Calculated properties

HISS predicts that a Ba3RhC3N3(0001) slab (space group P63/m) (11.5 Å thick film) has a calculated band gap of 0.20 eV.

LDA gives S_Se in Sr3SeTe2 (space group C2/m) (1 out of 5) a calculated widest gap near the Fermi level of 1.631 eV and a calculated gap between filled and empty levels of 1.631 eV.